Simulation summary

Al(N(CH3)2)F2 on the Al-terminated NiAl(100) surface; rev-vdW-DF2 (remark: this method missed its lab check on binding energies); adsorption free energy in the harmonic approximation at 200 °C and 10 Pa -1.66 eV; adsorption free energy in the harmonic approximation at 300 °C and 10 Pa -1.37 eV; adsorption free energy in the harmonic approximation at 400 °C and 10 Pa -1.09 eV
Mo(C6H6)2 adsorbed on Si-terminated Mo5Si3(110); optB88-vdW//rev-vdW-DF2 (remark: the same calculation in rev-vdW-DF2 missed its lab check on binding energies); adsorption free energy in the harmonic approximation at 200 °C and 10 Pa 0.07 eV; adsorption free energy in the harmonic approximation at 300 °C and 10 Pa 0.31 eV; adsorption free energy in the harmonic approximation at 400 °C and 10 Pa 0.55 eV
CH3OH adsorbate on Ni2Al3(10-11), Al-terminated; RPBE//rev-vdW-DF2 (remark: the same calculation in rev-vdW-DF2 missed its lab check on binding energies); adsorption free energy in the harmonic approximation at 200 °C and 10 Pa 0.72 eV; adsorption free energy in the harmonic approximation at 300 °C and 10 Pa 0.95 eV; adsorption free energy in the harmonic approximation at 400 °C and 10 Pa 1.18 eV
CH3F(ads) on RuAl(110) with Al/Ru termination; rev-vdW-DF2 (remark: this method missed its lab check on binding energies); adsorption free energy in the harmonic approximation at 200 °C and 10 Pa 0.75 eV; adsorption free energy in the harmonic approximation at 300 °C and 10 Pa 0.95 eV; adsorption free energy in the harmonic approximation at 400 °C and 10 Pa 1.14 eV
adsorbed SiH3OC(CF3)(CHC(CF3)(O)) on Rh(100); rev-vdW-DF2 (remark: this method missed its lab check on binding energies; some starts fell apart, so it may be short-lived); adsorption free energy in the harmonic approximation at 200 °C and 10 Pa -1.18 eV; adsorption free energy in the harmonic approximation at 300 °C and 10 Pa -0.85 eV; adsorption free energy in the harmonic approximation at 400 °C and 10 Pa -0.54 eV